DFT results

1. GeSe₂ (100) (Fdd2), film 12.7 angstroms in thickness: revTPSS (remark: doubtful: it includes the strain energy of another functional's geometry) surface energy γ 0.27 J/m2
2. Nb₂Mo₃ (100) (C2/m), film 19.4 angstroms in thickness: LDA (remark: doubtful: it includes the strain energy of another functional's geometry) surface energy γ 3.25 J/m2
3. HfWO₄ (101) (P4/mmm), film 8.6 angstroms in thickness: PBE (remark: doubtful: it includes the strain energy of another functional's geometry) surface energy γ 0.97 J/m2
4. YSc₂In₂N₅ (110) (I4mm), film 7.0 angstroms in thickness: PBE surface energy γ 0.84 J/m2